DFT results

formula & space group & functional & formation energy from the elements [eV atom⁻¹] \\
\hline
cubic InCu$_4$Sn & F-43m, No. 216 & HSE06 & -0.03 \\
ScMoSnN & P63mc & MACE-MPA-0 (machine-learned potential) & -0.71 \\